Computed values

Ru2Al (P-3m1), lattice fixed to that of Cu2Al / HISS / DOS near EF (about ±0.2 eV): 0.090 states/eV per atom / spin polarization around the Fermi energy: -15.28 % / max. atomic spin moment ms: 1.645 Bohr magnetons
Sc2SiTe (R-3m), biaxial ε∥ = -1%, (10-10) plane / WC / DOS near EF (about ±0.2 eV): 0.210 states/eV per atom / average Fermi velocity: 5.650 10⁵ m/s
TiTaMo2 (F-43m) / vdW-DF2 / DOS near EF (about ±0.2 eV): 1.104 states/eV per atom / average Fermi velocity: 5.134 10⁵ m/s
Heusler TiCu2Al, +3% strain along the [110] axis, no transverse cell relaxation / r²SCAN / DOS near EF (about ±0.2 eV): 0.413 states/eV per atom / average Fermi velocity: 5.161 10⁵ m/s / elastic strain energy: 9.453 meV per atom / uniaxial stress σ (positive in tension): 7.357 GPa
Rh2Cu (I4/mmm), lattice fixed to that of Au2Cu / TM / DOS near EF (about ±0.2 eV): 1.705 states/eV per atom / average Fermi velocity: 2.576 10⁵ m/s
WRu2Zn (Fm-3m), at a pressure of 10 GPa / vdW-DF3-opt1 / DOS near EF (about ±0.2 eV): 0.156 states/eV per atom / average Fermi velocity: 5.304 10⁵ m/s
BaLaRu2Ge2 (P4mm) / vdW-DF-C09 / DOS near EF (about ±0.2 eV): 0.725 states/eV per atom
YMn2Hg (R3m) / PBEsol+SOC (remark: doubtful: a missing or small moment may come from starting with too little spin, or none) / DOS near EF (about ±0.2 eV): 1.108 states/eV per atom / max. atomic spin moment ms: 0.005 Bohr magnetons
CaCu4P2 (R-3m) / optB88-vdW / DOS near EF (about ±0.2 eV): 0.196 states/eV per atom
YAuAgIn (F-43m) / HSE / DOS near EF (about ±0.2 eV): 0.296 states/eV per atom / average Fermi velocity: 8.790 10⁵ m/s
Cd3Cu (P4/mmm) / HSE (remark: doubtful) / DOS near EF (about ±0.2 eV): 0.250 states/eV per atom / average Fermi velocity: 14.10 10⁵ m/s
rhombohedral Ni3C / HSE / DOS near EF (about ±0.2 eV): 0.367 states/eV per atom
ZrWAg (P4/nmm) / MS2 (remark: doubtful: it relaxed to a cell whose proportions differ from the given one's by over 8%) / DOS near EF (about ±0.2 eV): 0.661 states/eV per atom
A15 Nb3Te / LDA / DOS near EF (about ±0.2 eV): 0.548 states/eV per atom
La2MnCoSi6 (Amm2), biaxial ε∥ = -0.75%, (001) plane / LDA / DOS near EF (about ±0.2 eV): 0.434 states/eV per atom
WAl3 (Pm-3m), lattice fixed to that of TiAl3 / vdW-DF3-opt2 / DOS near EF (about ±0.2 eV): 0.794 states/eV per atom / average Fermi velocity: 4.026 10⁵ m/s